{"compound": "monoclinic ordered HgTe0.25S0.25Se0.5", "space_group": "Pm, #6", "method": "AM05", "volume per atom [Å³ per atom]": 29.8}
{"compound": "Pt5CoSi2Ge", "space_group": "Amm2", "method": "PBEsol", "crystallographic density Dx [g cm⁻³]": 15.18, "average nearest-neighbor distance [Å]": 2.374, "lattice constant a [Å]": 3.603, "b lattice parameter [Å]": 11.28, "unit-cell edge length c [Å]": 6.263, "average Pt-site bond length (first coordination sphere) [Å]": 2.728}
{"compound": "orthorhombic NiCo4Si10", "space_group": "Immm, #71", "system": "shear strain of +1.8% between the [100] and [001] directions", "method": "PBEsol", "average nearest-neighbor distance [Å]": 2.290, "shortest center-to-vertex distance in the Si coordination polyhedron [Å]": 2.281, "distance from Si to its farthest first-shell neighbor [Å]": 2.710}
{"compound": "rhombohedral HfBaSiCl", "space_group": "R3m, #160", "method": "PET-MAD-S 1.6 (machine-learned potential)", "formation energy per atom [eV atom⁻¹]": -0.88}
{"compound": "trigonal SnSi5", "space_group": "P3m1, #156", "system": "ε_biax = +2.4% in the (0001) plane", "method": "GFN1-xTB (tight binding)", "volume per atom [Å³ per atom]": 24.3}
{"compound": "PdAuPb4", "space_group": "I422", "system": "-1.2% biaxial strain in the (001) plane", "method": "r²SCAN", "volume per atom [Å³ per atom]": 24.8}
{"compound": "Ru3Rh", "space_group": "Pm-3m", "system": "+3% biaxial strain in the (110) plane", "method": "PET-MAD-S 1.6 (machine-learned potential)", "remark": "without LO-TO splitting", "highest Γ-point phonon frequency [1/cm]": 199}
{"compound": "TlGaSSe", "system": "sheet", "method": "LDA", "remark": "doubtful", "IP [eV]": 5.65}
{"compound": "Pt3PdGe2Si2", "space_group": "Pm", "system": "+1% biaxial strain in the (001) plane", "method": "SevenNet-0 (machine-learned potential)", "E_strain [meV/atom]": 0.951, "mean in-plane stress (negative in compression) [GPa]": 0.908}
{"compound": "trigonal Pt2Rh", "space_group": "P-3m1, #164", "system": "ε_biax = +1.5% in the (0001) plane", "method": "PBE", "near-Fermi-level density of states (DOS, window half-width ≈ 0.2 eV) [states/eV per atom]": 1.907, "mean magnitude of the group velocity on the Fermi surface [10⁵ m/s]": 3.518, "E_strain [meV/atom]": 7.284, "mean in-plane stress (negative in compression) [GPa]": 5.403}
{"compound": "cubic Co4WNb", "space_group": "F-43m, #216", "system": "ε_[001] = +3%, uniaxial", "method": "PBEsol", "theoretical bandgap energy [eV]": 0.00}
{"compound": "In3Ga3As4Sb2", "space_group": "Cm", "method": "PET-MAD-S 1.6+D3(BJ) (machine-learned potential)", "elastic Debye temperature θD [K]": 253.8}